First-principles data

## Li4SeO5 (No. 15), C atom occupying an O lattice site (CO), site 8f at 0.09 0.18 0.93
r²SCAN with HSE06 band edges results
remark: further charges may be stable
zero-phonon line for hole capture in charge state 0: 2.72 eV
reorganisation energy λ for hole capture by a centre of charge 0: 1.32 eV
mean phonon energy ħω for hole capture at q = 0: 95 meV
lower limit on the Huang–Rhys factor for hole capture by a center of charge 0: 13.9
classical NMP hole-capture barrier (initial charge state 0): 0.37 eV
luminescence peak if a centre of charge 0 captures a hole radiatively: 1.40 eV

## B3 aluminum antimonide, N atom occupying a Sb lattice site (NSb)
HSE06 hybrid DFT results
zero-phonon line for hole capture in charge state -1: 1.37 eV
reorganisation energy λ for hole capture by a centre of charge -1: 0.07 eV
luminescence peak if a centre of charge -1 captures a hole radiatively: 1.30 eV
free-to-bound emission linewidth at 300 K (hole capture in charge state -1): 0.15 eV

## Rh2O3(II)-type aluminum oxide, O-site vacancy (VO), site 4c at 0 0.95 0.25
r²SCAN with HSE06 band edges results
remark: further charges may be stable
zero-phonon line for hole capture in charge state +1: 4.13 eV
reorganisation energy λ for hole capture by a centre of charge +1: 1.84 eV
mean phonon energy ħω for hole capture at q = +1: 69 meV
lower limit on the Huang–Rhys factor for hole capture by a center of charge +1: 26.8
classical NMP hole-capture barrier (initial charge state +1): 0.71 eV
luminescence peak if a centre of charge +1 captures a hole radiatively: 2.29 eV

## scheelite hafnium germanate, O interstitial (O_i)
r²SCAN with HSE06 band edges results
E_ZPL (electron capture, initial charge +1): 5.16 eV
Franck–Condon relaxation energy on electron trapping by the +1 charge state: 1.03 eV
emission peak energy for radiative electron capture in charge state +1: 4.13 eV
emission linewidth at 300 K for electron capture by the +1 charge state: 0.66 eV